DFT results

formula; symmetry; theory; enthalpy of formation [eV/atom]
Li4GeS3O; Cmc2_1, #36; PBE; -1.23